First-principles data

Within r2SCAN, the (101̄1) hexagonal Mn₃N surface (No. 182) is found to have a surface energy per unit area of 1.6 J m⁻².
Within r2SCAN, the (101̄1) Ta₄AlC₃ MAX phase surface is found to have a surface energy per unit area of 2.5 J m⁻².
The (321) surface of Sr4Al6O12S (I-43m) was studied in r2SCAN (remark: may be polar), where its surface energy per unit area equals 1.3 J m⁻².
Within r2SCAN+rVV10, the (11-22) surface of Ca5P3H (P63/mcm) is found to have a surface energy per unit area of 1.0 J m⁻².